Computed values

With r2SCAN+rVV10, we obtain for the reaction SiH3Me → SiH2Me* + H* (opening one of the surface's Si-Si bonds; SiH3Me = methylsilane) on Si(100)-(2×1), with one Cl on each dimer atom (1.18 nm² cell) a Si-Si separation at the saddle point (bond formed in the reaction) of 2.59 Å, a d$_{TS}$(H–Si) of the bond formed in the reaction of 2.02 Å, a d$_{TS}$(Si–H) of the bond cleaved in the reaction of 1.87 Å, an interatomic Si–Si distance at the TS for a bond that breaks of 2.93 Å and a lower limit on the imaginary-mode wavenumber at the TS of 903 cm-1.